First-principles data

compound; system; theory; remark; result
e⁻ + Pt(OH)(hexafluoroacetylacetonate) → Pt(OH) + rearranged hexafluoroacetylacetonate⁺ + 2 e⁻ in the gas phase; hfac: hexafluoroacetylacetonato; PBE0-D3(BJ)//ωB97X-D3(BJ); not checked against measurements; thermochemical threshold energy at 0 K 13.64 eV
cubic yttrium oxide; point defect Fe(Y), on the Y site with 6 O neighbours at a mean 2.28 Å, net spin 3 μB at charge +2 and 4 μB at charge +1; DFT (r2SCAN); "a lower electronic state was found; such energies were too low in their lab check"; vertical emission energy if radiative (electron capture at charge +2) 2.91 eV
clean (110) surface of tungsten; "C atom (in C2H6In; bonded to 3 H and In; one of 2 alike) of the adsorbed product of the step InMe3 → InMe2* + Me*, coverage 0.88 per nm²"; RPBE ΔSCF on r2SCAN+rVV10 geometries; "not checked against measurements; the product may have lower forms"; core-level C 1s binding-energy shift (relative to C bonded to 3 H and In in gaseous InMe3, after adding the adsorbate-free surface's work function) -1.61 eV
CH3 adsorbed on Al-terminated γ-TiAl(110) precovered with 4.4 N(CH3)2 per nm²; 1.37 nm² cell; rev-vdW-DF2; this method missed its lab check on clean surfaces; "adsorption energy (negative if bound) -1.71 eV; change in adsorption energy from the clean surface (positive if weaker) 0.16 eV"